DFT results

clean, distorted cubic TaN(100) surface, surface Ta atom (bonded to 5 N, and to Si of the adsorbate; 0.5 Å below the adsorbate-free surface's top heavy atom; one of 2 alike) beside reacted Si2H6 (split into 2 × SiH3 (on Ta)), adsorbate coverage of 0.65 per nm²; r²SCAN ΔSCF on r²SCAN+rVV10 geometries (remark: its lab check passed, but had no case like this; the thin slab distorts; the surface is metastable, as it has a lower form; the slab is probably too thin, so it may be 0.4 eV off; its calibration, in a metal, may not carry over; other products may be lower); binding energy E_b of the tantalum 4f7/2 level with respect to the Fermi energy after calibration to one experimental line 23.60 eV